Calculations on AgNi2Te3 (P-3m1, no. 164) with r2SCAN yield a colour CIELAB (L*) of 80, a colour CIELAB (a*) of -2, a colour CIELAB (b*) of 5 and a colour CIELAB (C*) of 6.

Calculations on Ti2ReOs (Fm-3m, no. 225) with r2SCAN yield a colour CIELAB (L*) of 78, a colour CIELAB (a*) of 1, a colour CIELAB (b*) of 2 and a colour CIELAB (C*) of 3.

Calculations on BaSn6Bi2 (C2/m) with r²SCAN+rVV10 yield a colour CIELAB (L*) of 85, a colour CIELAB (a*) of 0.00, a colour CIELAB (b*) of 0.00 and a colour CIELAB (C*) of 0.00.

With r2SCAN, we obtain for Ag2Au3Sn2 (P-1) a colour CIELAB (L*) of 85, a colour CIELAB (a*) of 0.00, a colour CIELAB (b*) of 1 and a colour CIELAB (C*) of 1.

With r2SCAN, we obtain for LiBaAgAs2 (I-4m2, no. 119) a colour CIELAB (L*) of 70, a colour CIELAB (a*) of -3, a colour CIELAB (b*) of 6 and a colour CIELAB (C*) of 7.

Calculations on ZrRhPtIn (F-43m, no. 216) with r2SCAN yield a colour CIELAB (L*) of 70, a colour CIELAB (a*) of 0.00, a colour CIELAB (b*) of -6 and a colour CIELAB (C*) of 6.

With r2SCAN, we obtain for La6CoIrIn2 (I4/mmm) a colour CIELAB (L*) of 79, a colour CIELAB (a*) of -5, a colour CIELAB (b*) of 8 and a colour CIELAB (C*) of 10.

With r2SCAN, we obtain for Hf5Ru4Ir (P4/mmm, no. 123) a colour CIELAB (L*) of 74, a colour CIELAB (a*) of 2, a colour CIELAB (b*) of 3 and a colour CIELAB (C*) of 4.

With r2SCAN, we obtain for Y2Ru3 (Cmce, no. 64) a colour CIELAB (L*) of 80, a colour CIELAB (a*) of 1, a colour CIELAB (b*) of -2 and a colour CIELAB (C*) of 2.

Calculations on Ag6Au5Zn (Immm, no. 71) with r2SCAN yield a colour CIELAB (L*) of 93, a colour CIELAB (a*) of -1, a colour CIELAB (b*) of 22 and a colour CIELAB (C*) of 22.

With r2SCAN, we obtain for ScNiSi2 (Immm) a colour CIELAB (L*) of 76, a colour CIELAB (a*) of 0.00, a colour CIELAB (b*) of 0.00 and a colour CIELAB (C*) of 0.00.

With r2SCAN, we obtain for Ni5ZnAl2 (I4/mmm, no. 139) a colour CIELAB (L*) of 80, a colour CIELAB (a*) of 0.00, a colour CIELAB (b*) of 6 and a colour CIELAB (C*) of 6.

With r2SCAN, we obtain for ScHf2ZnN (P4/mmm, no. 123) a colour CIELAB (L*) of 75, a colour CIELAB (a*) of 2, a colour CIELAB (b*) of -7 and a colour CIELAB (C*) of 7.

With r2SCAN, we obtain for Mg4Au2Ga3 (P-1) a colour CIELAB (L*) of 88, a colour CIELAB (a*) of -1, a colour CIELAB (b*) of 0.00 and a colour CIELAB (C*) of 1.

With r2SCAN, we obtain for Ca2Ni4PtAs3 (P-4m2, no. 115) a colour CIELAB (L*) of 78, a colour CIELAB (a*) of 2, a colour CIELAB (b*) of 5 and a colour CIELAB (C*) of 5.

Calculations on Ca2Zn16Al (R3m, no. 160) with r2SCAN yield a colour CIELAB (L*) of 87, a colour CIELAB (a*) of -2, a colour CIELAB (b*) of -2 and a colour CIELAB (C*) of 3.